Computed values

r2SCAN meta-GGA run on non-crystalline InGaZnO4, In atom (neighbours O at 2.06, 2.12, 2.15, 2.19 and 2.38 Å; nearest metal Ga at 3.06 Å; 5.17 Å from the defect) at an O vacancy (charge +1; the missing O was bonded to 2 In, 1 Ga and 1 Zn; nearest metals In at 2.1 Å, In at 2.2 Å, Ga at 2.4 Å, Zn at 2.5 Å and In at 3.2 Å) (remark: not checked against measurements; a learned potential made the glass; this method's Ga and In couplings were 30 to 70% too small in two measured radicals; the isotropic part lacks core polarization; this form is never the stable one in HSE06) finished: isotropic ¹¹⁵In hyperfine coupling = 63.5 MHz, principal ¹¹⁵In hyperfine value (smallest in size) = 62.0 MHz, principal ¹¹⁵In hyperfine value (middle in size) = 62.2 MHz, principal ¹¹⁵In hyperfine value (largest in size) = 66.4 MHz